DFT results

Formula	Space group	Functional	Remark	Result
VOF	P21/c, no. 14	r2SCAN+U	-	site moments (V) 1.51 μB; site moments (O) -0.06 μB
ordered BaZn2In1.5Ga0.5	P-4m2, no. 115	r2SCAN	-	states at the Fermi level per eV per atom of its element (Ba 5d) 0.58; states at the Fermi level per eV per atom of its element (Zn 3d) 0.011; states at the Fermi level per eV per atom of its element (In 5s) 0.045; states at the Fermi level per eV per atom of its element (In 5p) 0.57; states at the Fermi level per eV per atom of its element (Ga 4s) 0.074; states at the Fermi level per eV per atom of its element (Ga 4p) 0.48
CoPO3F·3H2O	P-1, no. 2	r2SCAN+U+rVV10	-	electrons per atom (filled shells, O 2p) 5.1; band centre from the valence band top (filled shells, O 2p) -4.28 eV; electrons per atom (filled shells, F 2p) 5.5; band centre from the valence band top (filled shells, F 2p) -6.03 eV
C8H12Cl4N4Sn	P21/c	r2SCAN+rVV10	-	electrons per atom (filled shells, N 2p) 3.6; band centre from the valence band top (filled shells, N 2p) -5.80 eV; electrons per atom (filled shells, H 1s) 0.6; band centre from the valence band top (filled shells, H 1s) -5.90 eV; electrons per atom (filled shells, Cl 3p) 5.3; band centre from the valence band top (filled shells, Cl 3p) -2.53 eV
Hf2NbRh	P4/mmm, no. 123	r2SCAN	-	quadrupole coupling size (Nb) 49.2 MHz; highest NQR line (Nb) 8.21 MHz; field gradient Vzz (Rh) 9.00 ×10²¹ V/m²; field gradient's asymmetry (Rh) 0.00
CrFe4Pd	F-43m	r2SCAN	-	elastic constant (C11) 232 GPa; elastic constant (C12) 103 GPa; elastic constant (C44) 112 GPa
SrAg2(CO3)2	P-3, no. 147	r2SCAN+rVV10	-	nearest neighbours (C–O) 1.29 Å; nearest neighbours (Ag–O) 2.29 Å; nearest neighbours (Sr–O) 2.47 Å
CaIrGaAl3	Pmma, no. 51	r2SCAN	-	mean Bader charge (Ca) 1.35 e; mean Bader charge (Ir) -4.36 e; mean Bader charge (Ga) -0.61 e; mean Bader charge (Al) 1.21 e
BaMg9Al3	C2/m, no. 12	r2SCAN	-	plasma frequency 4.37 eV; rms Fermi velocity 7.31 ×10⁵ m/s; resistivity times mean free path 20.1 ×10⁻¹⁶ Ω m²; lowest plasma frequency 3.55 eV; highest plasma frequency 5.46 eV; resistivity times mean free path along best axis 14.4 ×10⁻¹⁶ Ω m²
NbRh5Ga4	P4/mmm, no. 123	r2SCAN	metallic, and in good metals electrons carry most of the heat	bulk over shear modulus 2.30; longitudinal sound speed 5.74 km/s; transverse sound speed 3.01 km/s; mean sound speed 3.37 km/s; Debye temperature 416 K; minimum lattice thermal conductivity 1.1 W/(m K)
Fe3Al5O12	C2/m, no. 12	r2SCAN+U	-	bulk modulus 196 GPa
GaSiAsSe	P3m1, no. 156	r2SCAN+rVV10	-	bulk over shear modulus 1.57; longitudinal sound speed 3.77 km/s; transverse sound speed 2.21 km/s; mean sound speed 2.45 km/s; Debye temperature 254 K; minimum lattice thermal conductivity 0.55 W/(m K)